Calculated properties

[r2SCAN+rVV10] RbHoS2 (rubidium holmium sulfide) in R-3m (remark: 4f levels left out): calculated smallest direct gap = 3.31 eV